{"formula": "V-doped InGaZnO4 (R3m, 11.1% of In sites substituted, 1.4×10²¹ cm⁻³)", "case": "Ga and Zn on separate crystal planes, periodically arranged neutral dopants, cell fixed to the undoped r2SCAN one, site point group m, spin-orbit interaction omitted", "xc": "HSE06 on r²SCAN geometries", "remark": "not checked against measurements; another form is close in energy, and other methods may prefer it; the relaxation didn't fully converge", "computed band centre of the majority-spin V d impurity band in the band gap above the VBM [eV]": 1.05, "computed lower band edge of the majority-channel V d gap level with respect to the VBM [eV]": 0.97, "computed top of the majority-spin-channel V d defect band in the gap, referenced to the VBM [eV]": 1.12, "occupation of the in-gap V d level in the majority-spin channel [%]": 100, "localization on V of the majority-spin V d level in the gap [%]": 81}